Computed values

* ZnO, H dopant on an O site, q = +1: hybrid DFT (HSE06) distance from H to Zn (the 3 nearest Zn) 2.00 Å, distance from H to Zn (the 4th nearest Zn) 2.38 Å